* SnPbSi₂Ge₄ (space group I4̄): r²SCAN ΔH_mix relative to SnSi₃Ge₄ (I4̄2m) and SnPb₃Ge₄ (I4̄2m) 8.726 meV atom⁻¹